Computed values

La2ScTe (Cmme, #67) was studied in DFT-PBEsol, where its lowest optical phonon frequency at Γ (imaginary shown as negative) equals -89.60 cm-1.

Within DFT-r2SCAN, Pb (Im-3m) is found to have a DOS near E_F (about ±0.2 eV) of 0.569 states/eV per atom and an avg. Fermi velocity v_F of 13.64 10⁵ m/s.

KNa2VO4 (I-42m, #121) was studied in PET-MAD-S 1.6 (machine-learned potential), where its Hill shear modulus equals 20.23 GPa, its E_Hill equals 52.97 GPa, its elastic constant C11 equals 107.6 GPa, its elastic constant C12 equals 23.79 GPa, its elastic constant C13 equals 34.43 GPa and its elastic constant C33 equals 46.21 GPa.

Within DFT (LDA), TiMoReS6 (P3m1, #156) (at a pressure of 4 GPa) is found to have a magnetic moment of 0.0 μB per atom.

Pt2VTeSe5 (Cm) was studied in WC, where its DOS near E_F (about ±0.2 eV) equals 0.336 states/eV per atom, its near-E_F spin polarization equals 10.87 % and its max. atomic spin moment m_s equals 1.069 Bohr magnetons.

Within DFT-r2SCAN, KPN2 (Fd-3m) is found to have an electron band mass of 0.48 m_0.

MnPd2Ga (Fm-3m) was studied in PBEsol+SOC, where its theoretical VBM–CBM gap equals 0.0 eV.

Within DFT-PBEsol, MgPb4SSe4 (I4/m, #87) (+1% biaxial strain in (001), no Poisson relaxation) is found to have a theoretical VBM–CBM gap of 0.7 eV.

Ta2RuGe2 (P4/mbm) (on the lattice of Hf2RuGe2) was studied in PBEsol+DMFT, where its theoretical VBM–CBM gap equals 0.0 eV.

Sc2TiN3 (Cmmm, #65) was studied in r²SCAN-L, where its DOS near E_F (about ±0.4 eV) equals 0.230 states/eV per atom.

Ta3Zr2Fe2 (C2/m) (-2.4% biaxial strain in the (001) plane) was studied in DFT-r2SCAN, where its DOS near E_F (about ±0.2 eV) equals 0.724 states/eV per atom, its E_strain equals 13.62 meV/atom and its ⟨σ_∥⟩ (tension positive) equals -5.559 GPa.

Within DFT-HSE06, SrLaVO4 (Fmm2, #42) is found to have a max. atomic spin moment m_s of 1.575 Bohr magnetons.

Within DFT-HSE06, TaZnAl2 (I-4m2, #119) (remark: without LO-TO splitting) is found to have a top zone-centre optical mode of 370 cm-1.

NbTi2Si2C5 (P3m1, #156) was studied in WC, where its DOS near E_F (about ±0.2 eV) equals 0.373 states/eV per atom.

CaMg5As4 (P-3m1, #164) (-1% equibiaxial strain in (0001)) was studied in DFT (LDA), where its cell volume per atom equals 21 Å3/atom.

Within DFT-r2SCAN, Sb3Se4 (P63/m, #176) is found to have a cell volume per atom of 29 Å3/atom.